Calculated properties

| Compound | Symmetry | System | Functional | Remark | Energy of substitution [eV] |
|---|---|---|---|---|---|
| 1T-hafnium diselenide | P-3m1 | Pb_{Hf} center, 1 out of 9 | r2SCAN+rVV10 | doubtful | 4.66 |